First-principles data

Task: estimate the HSE06 ΔSCF on r2SCAN+rVV10 geometries result for an O atom (bonded to 2 H, and to Hf of the surface; donating 2 H bonds to O) of intact adsorbed H2O on hydroxylated monoclinic HfO2(001), with 7.6 bridging OH per nm² (coverage 0.95 per nm²) (remark: not checked against measurements).
Answer: ΔEB(O 1s) relative to O bound to 2 H in H2O(g) -0.93 eV

Q: What does HSE06 ΔSCF give for an O atom (bonded to 2 Si at 1.63 to 1.64 Å with an angle of 127°; 2.4 Å from the defect's centre; 2.3 Å into the amorphous SiO2 from the interface at the C face (000-1) of 4H-SiC) at an O vacancy (charge 0; 1.5 Å into the amorphous SiO2 from the interface at the C face (000-1) of 4H-SiC) in a stack of SiO2/4H-SiC structure (polar faces) after nitridation (remark: atoms' shifts narrowly missed their lab check; one small model of the interface)?
A: The O 1s binding energy shift relative to the average inside the defect-free amorphous SiO2 is -0.41 eV.

Q: What does r2SCAN ΔSCF give for a hydroxyl's O at interstitial H (charge +1) in indium zinc oxide (amorphous, 2 In per 1 Zn) (remark: a learned potential made the glass; without the cell's charged background, about 0.2 eV higher per unit of positive charge; some sites aren't minima in HSE06; some sites include a lasting rearrangement of the glass)?
A: The mean O 1s core-level binding-energy shift over 32 sites (relative to the O mean in the defect-free film) is 1.52 eV, the O 1s binding energy minus its mean over O atoms in the defect-free film, lowest of 32 sites is 0.88 eV, the O 1s BE shift vs. the defect-free film's O mean (highest of 32 sites) is 2.26 eV, the mean O 1s binding energy of the 5 sites bound to 2 In minus that of all O atoms in the defect-free film is 1.07 eV, the relative O 1s binding energy (O mean in the defect-free film set to zero), mean across the 10 sites with 2 In + 1 Zn coordination is 1.65 eV and the mean O 1s binding energy of the 10 sites bound to 3 In minus that of all O atoms in the defect-free film is 1.58 eV.

Task: estimate the r2SCAN ΔSCF result for an O atom (neighbours Ga at 1.95 Å (which has 4 O), In at 2.15 Å (5 O), In at 2.17 Å (6 O), Zn at 2.28 Å (4 O); 2.02 Å from the defect) at an O vacancy holding one H (charge -1; as H on metal; the missing O was bonded to 1 In and 2 Zn; nearest metals Zn at 1.8 Å, Zn at 2.0 Å, In at 2.1 Å, In at 3.3 Å and Ga at 3.4 Å) in amorphous In-Ga-Zn oxide (In:Ga:Zn = 3:1:2) (remark: not checked against measurements; a learned potential made the glass; it may ionize in a larger cell; metals trap two of the electrons, and in HSE06 such forms are almost never as stable as charge +1; without the cell's charged background, about 0.2 eV higher per unit of positive charge).
Answer: O 1s BE shift vs. mean O BE of the defect-free film -0.40 eV

Task: estimate the HSE06 ΔSCF on r2SCAN geometries result for an O atom (neighbours Zn at 1.92 Å (which has 4 O), Zn at 2.07 Å (4 O), In at 2.11 Å (5 O), In at 2.43 Å (5 O); 2.37 Å from the defect) at interstitial H (charge -1; as H on metal; nearest metals In at 1.8 Å, In at 1.9 Å, Zn at 2.9 Å, Zn at 3.0 Å and Zn at 3.2 Å) in amorphous In-Zn oxide (In:Zn = 1:1) (remark: not checked against measurements; a learned potential made the glass; usually not the lowest form at this charge; without the cell's charged background, about 0.2 eV higher per unit of positive charge).
Answer: O 1s BE shift vs. mean O BE of the defect-free film -0.07 eV

Task: estimate the LAK ΔSCF on r2SCAN geometries result for an O atom (neighbours Ga at 1.86 Å (which has 5 O), Zn at 1.89 Å (5 O), Zn at 1.90 Å (4 O); 3.94 Å from the defect) at an O vacancy (charge +2; the missing O was bonded to 3 In and 1 Zn; nearest metals Zn at 2.0 Å, In at 2.2 Å, In at 2.6 Å, Zn at 2.8 Å and In at 3.2 Å) in amorphous In-Ga-Zn oxide (In:Ga:Zn = 2:1:2) (remark: not checked against measurements; a learned potential made the glass; without the cell's charged background, about 0.2 eV higher per unit of positive charge).
Answer: O 1s BE shift vs. mean O BE of the defect-free film -0.36 eV

Q: What does HSE06 ΔSCF on r2SCAN geometries give for an O atom (neighbours Ga at 2.08 Å (which has 4 O), In at 2.09 Å (5 O), In at 2.14 Å (5 O), In at 2.50 Å (6 O); 2.47 Å from the defect) at an O vacancy (charge +2; the missing O was bonded to 1 In, 1 Ga and 1 Zn; nearest metals Ga at 2.2 Å, In at 2.5 Å, Zn at 2.6 Å, In at 3.1 Å and Ga at 3.5 Å) in amorphous indium gallium zinc oxide with an atomic ratio of In:Ga:Zn = 3:2:1 (remark: not checked against measurements; a learned potential made the glass; without the cell's charged background, about 0.2 eV higher per unit of positive charge)?
A: The O 1s BE shift vs. mean O BE of the defect-free film is 0.77 eV.

Task: estimate the HSE06 ΔSCF result for an O atom (bonded to 1 H at 0.96 Å, 1 Si at 1.67 Å and 1 Zr at 2.28 Å; bonded to the added H; 1.6 Å into the amorphous SiO2 from the interface) at interstitial H (charge +1; 2.0 Å into the amorphous SiO2 from the interface) in a stack of amorphous ZrO2 film on amorphous SiO2 (remark: atoms' shifts narrowly missed their lab check; one small model of the interface; not converged with the cell's size).
Answer: change in the same atom's O 1s binding energy on introducing the defect 3.50 eV